DFT results

- Cr₂TaSiC₄ (P3m1, no. 156), at 4.5 gigapascals: PBEsol lowest optical-branch frequency at the BZ center (negative for an imaginary mode) 82.57 1/cm
- CdSrOTe (P6₃mc, no. 186), fixed SrZnOTe cell: PBEsol (remark: without LO-TO splitting) top zone-centre optical mode 535 1/cm